Simulation summary

According to PBEsol, cubic Laves phase LaAl<sub>2</sub> has an average DOS within approximately ±0.2 eV of the Fermi level of 0.642 states/eV per atom, a Voigt–Reuss–Hill shear modulus of 48.32 GPa, an E<sub>Hill</sub> of 118.3 GPa, a C11 of 145.9 GPa, a C12 of 34.42 GPa and a C44 of 43.92 GPa. Experimentally, LaAl2 (Fd-3m) has a C11 of 144 GPa.

According to TPSS, NbPtSe<sub>2</sub>Te<sub>2</sub> (Pm) has an average DOS within approximately ±0.2 eV of the Fermi level of 0.611 states/eV per atom.